Computed values

interstitial C near the interface of SiO2 on 4H-SiC(1-100), 3.9 Å into the 4H-SiC from interface 1, bonded to 1 C + 2 Si at charge +2, bonded to 1 C + 3 Si at charge -2 by HSE06 (remark: one site in one model; shallow levels aren't counted) -> stable charge with the Fermi level at the VBM of 4H-SiC 2 e, stable charge with the Fermi level at the CBM of 4H-SiC -2 e